{"compound": "ZrPt4Hg3Au", "space_group": "Fmm2", "method": "DFT (PBEsol)", "remark": "doubtful: the cell and its end members may not have kept one structure", "energy of mixing ΔE_mix (reference states: ZrPt4Au4 and ZrPt4Hg4, both in space group I4/mmm) [meV atom⁻¹]": 4.234}